{"compound": "low-density a-InGaZnO₄ (ρ = 5.24 g/cm³)", "system": "O atom (bonded to 2 Ga and 1 Zn; 3.95 Å from the defect) at interstitial H (charge +1; as a hydroxyl; nearest metals In at 2.6 Å, Zn at 2.6 Å, Ga at 2.7 Å, In at 2.8 Å and Zn at 2.8 Å)", "method": "r2SCAN meta-GGA", "remark": "not checked against measurements; a learned potential made the glass; without the cell's charged background, about 0.2 eV higher per unit of positive charge; with the core hole its sign may differ", "initial-state contribution to the O 1s binding energy shift from the average over O atoms in the defect-free film [eV]": 0.43, "initial-state oxygen 1s core-electron binding energy minus that of the same atom without the defect [eV]": 0.40}